AlN(10-10), otherwise clean, reaction C2H5* + H* → C2H6(g) (recombinative desorption) at two top atoms that face each other across a trough (Al-C2H5 and N-H), 1.23 nm² cell
functional: r2SCAN+rVV10
remark: the saddle covers only part of the step
zero-point correction to the activation barrier (from the start of the path): -0.10 eV

dissociation of adsorbed Si3H8 into adsorbed SiH3SiHSiH3 and H on the Ni-covered, Si-terminated NiSi2(111) surface (15.6 Ni nm⁻²), 1.15 nm² cell
functional: optB88-vdW//rev-vdW-DF2
remark: the same calculation in rev-vdW-DF2 missed its lab check on clean surfaces' barriers; the barrier may be far too high, as the path may not begin at the reactant's lowest pose; the top lies below the separated reactants or products
apparent activation energy relative to the gas-phase reactant: -2.45 eV

BiSbTe3 in No. 10, Cd substituting for Bi, an ordered alloy
functional: HSE06 hybrid DFT
minimum Cd–Te interatomic distance in charge state -1: 2.94 Å
distance of the Cd atom from the lattice site, charge -1: 0.10 Å

a-Ga2O3, Ga atom (bonded to 4 O; 2.88 Å from the defect) at interstitial H (charge +1; as a hydroxyl; nearest metals Ga at 2.3 Å, Ga at 2.4 Å, Ga at 2.4 Å, Ga at 2.5 Å and Ga at 2.9 Å)
functional: r2SCAN meta-GGA
remark: such values missed their lab check; a learned potential made the glass
⁷¹Ga quadrupole coupling constant (C_Q): 18.4 MHz
quadrupolar asymmetry parameter ηQ: 0.66

α-cristobalite SiO2(101) with 4.9 single silanols per nm², C atom (in C7H9MgO3; bonded to H and 2 C; C-C 1.37 to 1.44 Å) of the adsorbed product of the step O-Mg(EtCp)* + O3 → O-Mg(EtCpO3)* (earlier: Mg(EtCp)2 binds at O-H and loses EtCp as EtCpH), coverage 0.61 per nm²
functional: r2SCAN ΔSCF on r2SCAN+rVV10 geometries
remark: its lab check passed, but had no case like this; the product may have lower forms
C 1s BE (vs. E_vac of the adsorbate-free surface, one-point calibration to experiment): 290.04 eV

rutile SnO2, Co substituting for Sn, charge -1, spin 2, about D2h symmetry, nucleus: Sn with 6 O at 2.04 to 2.09 Å, 3.15 Å from the atom with the most spin, mean of 2 alike
functional: HSE06 hybrid DFT
integrated spin magnetization in the atom's Voronoi volume: 0.000 electrons
PAW-sphere s spin population of the atom: -0.003 electrons
atomic f spin population ρf (PAW sphere): 0.001 electrons

NH3-assisted H2O2 oxidation of the Si–H bond in Si(SiH3)F2-H in water (Si cluster model), 3 further explicit waters, etchant at 1 mol/L, its parts already together, multistep oxidation
functional: ωB97M-V/C-PCM//B3LYP-D4
remark: this method missed its lab check; probably too high, as this functional overestimates saddles with a long O-O bond
Gibbs free energy barrier at 25 °C (largest rise from the reactants or any preceding minimum, including off-path minima): 74.7 kJ/mol
base-10 logarithm of the per-bond Eyring rate in s⁻¹ at 25 °C and a pre-associated etchant concentration of 1 mol L⁻¹: -0.3

V-doped β-Ga2O3 (C2/m, 4.17% of Ga sites substituted, 1.6×10²¹ cm⁻³), periodic array of neutral dopants, site beside 6 O, at the undoped r2SCAN lattice, site symmetry m, no spin-orbit coupling
functional: r2SCAN meta-GGA
remark: not checked against measurements
average energy of the next-to-lowest minority-spin V d band within the conduction band, from the valence band edge: 5.92 eV
energy of the bottom of the second-lowest minority-spin vanadium d level in the conduction band above the valence-band maximum: 5.29 eV
E_top of the second-lowest minority-spin V-d resonance in the conduction band, relative to the valence-band maximum: 7.17 eV
occupation of the second-lowest V-d state within the conduction band (minority-spin channel): 0.0 %
localisation on V of the next-to-lowest minority-spin V d level in the conduction band: 57 %

Ir(111) surface with a 1/4 ML (2×2) oxygen overlayer in fcc hollow sites, surface Ir atom (bonded to O and 9 Ir, and to Br of the adsorbate; 1.1 Å below the adsorbate-free surface's top heavy atom; one of 3 alike) beside reacted SiBr4 (split into Br2Si (on Ir and O) and 2 × Br (on Ir)), coverage 0.98 per nm²
functional: r2SCAN ΔSCF on r2SCAN+rVV10 geometries
remark: its lab check passed, but had no case like this; other products may be lower
EB(Ir 4f7/2) (EF = 0, calibrated to one experimental line): 60.68 eV
XPS chemical shift of Ir 4f7/2 from the substrate component: -0.13 eV
initial-state contribution to the Ir 4f7/2 core-level shift relative to the substrate peak: -0.11 eV
final-state relaxation term in BE(Ir 4f7/2) − BE(substrate Ir 4f7/2): -0.02 eV

acid hydrolysis of the Ga–As bond in the GaAs cluster model Ga(OH)2(H2O)-AsH2 by aqueous H3O⁺, 1 further explicit water, etchant at 1 mol/L, hydrolysis
functional: PBE0-D3(BJ)/SMD//B3LYP-D4
remark: this method missed its lab check; includes the metal's uptake of water; the metal may hold too few waters; with so few waters the separated reactants lie too high, so the etchant seems too reactive
Gibbs free energy of the product complex relative to the separated reactants at 25 °C: 4.3 kJ/mol

amorphous HfO2 with 6.7 OH per nm², Hf atom (in C7H11HfN; bonded to N and 5 C, and to 3 O of the surface) of the adsorbed product of the step O-H* + O-Hf(C5H5)(NMe2)2* → (O)2Hf(C5H5)(NMe2)* + HNMe2 (earlier: HfCp(NMe2)3 binds at O-H and loses NMe2 as HNMe2), coverage 0.84 per nm²
functional: r2SCAN on r2SCAN+rVV10 geometries
remark: one small patch, and a learned potential made the glass; the product may have lower forms
ground-state Bader charge of Hf: 2.44 e
final-state partial charge on Hf from Bader analysis, including the charge of the core hole: 2.48 e
core-hole-induced increase in the adsorbate's Bader electron count (overestimates CT): 0.48

a-InGaZnO (In:Ga:Zn = 2:3:1), metal with a share of the trapped electrons at an O vacancy (charge 0)
functional: HSE06 on r2SCAN geometries
remark: such values missed their lab check; a learned potential made the glass; some sites include a lasting rearrangement of the glass
absolute ⁷¹Ga C_Q (mean of 32 sites where that metal is Ga): 19.3 MHz
smallest magnitude of the ⁷¹Ga quadrupole coupling constant C_Q over 32 sites where the metal is Ga: 5.4 MHz
maximum absolute ⁷¹Ga quadrupolar coupling constant C_Q among 32 sites where that atom is Ga: 41.4 MHz
1σ width of the distribution of ⁷¹Ga quadrupolar coupling magnitudes C_Q over 32 sites where that atom is gallium: 8.2 MHz
average absolute ⁷¹Ga C_Q of the 29 Ga sites with 3 O bonds: 19.4 MHz
average absolute ⁷¹Ga C_Q of the 3 Ga sites with 4 O bonds: 18.2 MHz

Si(110), with one H on each top Si atom, etch step (*Si)(*SiH)2Si(OCH3) + HF(g) → (*Si)(*SiH)SiF(OCH3) + *SiH2 (HF breaking the Si-Si chain bond), 1.25 nm² cell
functional: HSE06-D3(BJ)//r2SCAN+rVV10 with a CCSD(T) cluster correction
remark: not checked against measurements
binding energy of the reactant to the surface (negative if bound): -0.28 eV
ΔE_rxn from isolated reactants to product: -0.21 eV

*CHCHO → *CHCO + *H over Rh(100)
functional: RPBE//rev-vdW-DF2
remark: not checked against measurements
ΔrE for separately adsorbed species: -0.27 eV

MoF6(a) → MoF5(a) + F(a) on Si-terminated t-MoSi2(112) predosed to a coverage of 4.8 I atoms/nm², 1.24 nm² cell
functional: rev-vdW-DF2
remark: the surface itself rearranges; the layer rearranges into a higher form than its reference, and a lower one may exist
Mo-F separation at the saddle point for the dissociating bond: 3.33 Å
ν_imag of the transition state (magnitude, slab frozen): 30 1/cm
q_ads(TS), net Bader charge: -1.64 e
zero-point energy correction to the forward activation energy: -0.01 eV

Al(N(CH3)2)2Cl* → Al(N(CH3)2)2* + Cl* on the Al-terminated Ni2Al3(10-11) surface
functional: optB88-vdW//rev-vdW-DF2
remark: the same calculation in rev-vdW-DF2 missed its lab check
activation barrier relative to the adsorbed reactant: 1.02 eV
apparent activation energy relative to the gas-phase reactant: -2.46 eV

gaseous AsClBr, name: bromochloroarsenic
functional: binary-encounter-Bethe (BEB) theory on Hartree-Fock orbitals with an ωB97M-V threshold
remark: this method missed its lab check
maximum total electron ionization cross section σ_max: 10.7 Å²

otherwise bare InN(10-10), reaction In(CH3)3(g) + NH2* → NH(In(CH3)2)* + CH4(g) (exchange with a surface group; the two bonds swap partners) at a surface In atom, a neighbouring N bears H, 1.61 nm² cell
functional: r2SCAN+rVV10
remark: other bonds change too; the surface rearranged as it relaxed
Bader charge on the reacting N atom in the transition state: -1.31 e
Bader charge on the reacting H atom in the transition state: 0.36 e
Bader charge on the reacting In atom in the transition state: 1.38 e
Bader charge on the reacting C atom in the transition state: -0.39 e

near-interface N_O in an a-Al2O3/a-In3GaZn2O8 stack, 6.9 Å into the amorphous In3GaZn2O8 from interface 1, at a site bonded to 1 Ga + 1 In + 2 Zn
functional: HSE06 hybrid DFT
remark: one site in one model; includes a wider rearrangement of the stack; not converged with the cell's size; its depth differs with its charge; this method missed its lab check
disproportionation energy U_eff for 2 D^q → D^(q+1) + D^(q−1), q = +4: -0.05 eV
disproportionation energy U_eff for 2 D^q → D^(q+1) + D^(q−1), q = +3: 0.26 eV

θ-Al2O3, F substituting for O paired with F substituting for O, charge -1, spin 1/2, on the O site with 3 Al at a mean 1.83 Å and the O site with 3 Al at a mean 1.79 Å, about C1 symmetry, nucleus: F with 2 Al at 1.81 to 1.82 Å, part of the defect, 3.0 Å from the atom with the most spin
functional: r2SCAN on HSE06 geometries
integrated spin magnetization in the atom's Voronoi volume: 0.011 electrons

gaseous tBuBr, name: tert-butyl bromide
functional: binary-encounter-Bethe (BEB) theory on G0W0 levels//ωB97X-D3(BJ)
remark: this method missed its lab check
maximum total electron ionization cross section σ_max: 16.0 Å²

V_As near the HfO2/GaAs(001) interface (Ga-terminated GaAs), 1.8 Å into the GaAs from interface 1, the upper cation-terminated (001) face of GaAs against HfO2, at a site bonded to 4 Ga
functional: r2SCAN meta-GGA
remark: one site in one model; includes a wider rearrangement of the stack; not converged with the cell's size; the same calculation in HSE06 missed its lab check
disproportionation energy U_eff for 2 D^q → D^(q+1) + D^(q−1), q = -1: 0.65 eV

gaseous Zr(NMe2)3(SMe), name: tris(dimethylamido)(methanethiolato)zirconium
functional: ωB97M-V//ωB97X-D3(BJ)
remark: not checked against measurements
first vertical ionization energy: 7.85 eV
IP_ad: 7.13 eV
EA (adiabatic): 0.03 eV
anion vertical detachment energy: 0.49 eV

FeSi2 in P4/mmm, randomly placed Si atoms on Fe sites, 6.2 per 100 lattice sites, or 19% of the Fe sites, begun with parallel moments
functional: r2SCAN on PBEsol geometries
remark: some moments ended antiparallel, which may not be the lowest order; a cell changed shape, which a film might not allow; this functional tends to overestimate metals' moments
mean absolute local magnetic moment: 0.14 μ_B
max. abs. site magnetic moment: 1.03 μ_B